DFT results

SrAuP (P63/mmc), (11-20) face, 8.6 Å slab by r²SCAN -> electron affinity χ 2.96 eV
MgCdSTe (R3m), (11-20) surface, 4.3 Å film by HSE06 -> electron affinity χ 3.05 eV
SrScSb (P4/nmm), (100) surface, 4.5 Å film by PBEsol -> electron affinity χ 2.90 eV
Cs2AgCl7 (I4/mmm), (010) face, 7.6 Å slab by PBEsol+D3(BJ) -> electron affinity χ 5.88 eV
SiSn (P4322), (001) face, 8.9 Å film with H-terminated surfaces by vdW-DF-cx -> electron affinity χ 3.62 eV
Ga2Al3N5 (I4/mmm), (110) face, 8.2 Å slab by HSE03 -> electron affinity χ 2.31 eV
HgZnSeTe (Pmn21), (100) face, 6.4 Å slab by HSE06 -> electron affinity χ 3.78 eV
HfTiSnS6 (Cm), 2D form, 2-layer stack by HSE06+D3(BJ) (remark: doubtful) -> electron affinity χ 5.55 eV
zirconium titanate (ZrTiO4) (C2/m), (001) face, 21.7 Å slab by WC -> electron affinity χ 3.83 eV
RbKSb2S4 (C2), (100) face, 11.4 Å slab by PBEsol -> electron affinity χ 3.14 eV
Sn2S3Se (P-1), 2D form, 2-layer stack by LDA -> electron affinity χ 5.61 eV
TlNbOF4 (C2), (100) face, 13.9 Å slab by HISS -> electron affinity χ 3.91 eV
MgLa2NbO6 (R-3), (11-20) face, 11.4 Å slab by PBEsol -> electron affinity χ 3.09 eV
Mo2S3Te (C2/m), 2D form, 3-layer stack by r2SCAN+D3(BJ) (remark: doubtful) -> electron affinity χ 3.77 eV
barite-type TlO4Cl, (100) face, 9.3 Å slab by HISS -> electron affinity χ 2.02 eV
RbHgF2Br (P21/m), (010) face, 4.8 Å slab by HSE12s -> electron affinity χ 2.88 eV